First-principles data

Formula	Symmetry	System	Functional	E(+/0) - E_VBM [eV]	E_CBM - E(+/0) [eV]	E(0/−) - E_VBM [eV]	E_CBM - E(0/−) [eV]
Zr3O3N2	Cm, #8	Cl_O, Wyckoff site 2a, x = 0.9, y = 0, z = 0.55	r²SCAN with HSE06 band edges	3.33	0.55	3.59	0.29